Computed values

r²SCAN predicts that YAu2Zn2Ga (P-3m1) has a volume per atom of 18.3 Å^3/atom.
r²SCAN predicts that SrLuCuSeS2 (Cmcm, No. 63) has an average net Bader charge per Sr atom of 1.55 e, an average net Bader charge per Lu atom of 1.95 e, an average net Bader charge per Cu atom of 0.34 e, an average net Bader charge per Se atom of -1.21 e and an average net Bader charge per S atom of -1.31 e.
r²SCAN predicts that La5Ni2Au (I4/mcm) has an elastic constant C11 of 60.4 GPa, an elastic constant C12 of 50.3 GPa, an elastic constant C13 of 41.9 GPa, an elastic constant C33 of 59.3 GPa, an elastic constant C44 of 7.8 GPa and an elastic constant C66 of 5.1 GPa.
r²SCAN predicts that NbVAl2 (P4/mmm, No. 123) has an ε2^inter(3 eV) of 14 and an ε2^inter(5 eV) of 8.2.
r²SCAN gives Pd3PtAu4 (I4/mmm) an unscreened intraband plasma energy of 6.35 eV, a minimum unscreened plasma energy over polarizations of 5.98 eV, a plasmonic figure of merit −ε′/ε″ at 633 nm of 0.53, a solar absorptance of an opaque sample of 33 %, a daylight transmittance of a 10 nm film of 29 % and a spectral width of the hyperbolic regime of 0.00 eV.
r²SCAN+rVV10 gives Pa3IBr7 (P3m1, No. 156) a site-projected magnetic moment of Pa of 1.16 μ_B.
HSE predicts that langasite-type La3Ga5HfO14 has a calculated minimum direct band gap of 5.61 eV, a calculated Eg (with SOC) of 5.57 eV and a calculated direct gap Eg,dir with spin-orbit coupling included of 5.61 eV.
r²SCAN+rVV10 gives PtF5 (C2/c, No. 15) an electron band mass of 37.00 m_e.
r²SCAN gives Y2Ni2Te (P-6m2, No. 187) a volume per atom of 22.2 Å^3/atom.
HSE predicts that KLiNp2Cl8 (P-1) has a calculated band gap of 3.34 eV.
r²SCAN gives Ca3Mg3InGa2 (P-62m, No. 189) an ε2^inter(0.5 eV) of 39, an ε2^inter(0.75 eV) of 21, an ε2^inter(1 eV) of 16, an ε2^inter(1.25 eV) of 37, an ε2^inter(1.5 eV) of 39 and an ε2^inter(2 eV) of 19.
r²SCAN+U predicts that Ni2Mn3W(PO4)6 (P1, No. 1) has a distance to the convex hull of 73 meV per atom and a density of 3.91 g/cm^3.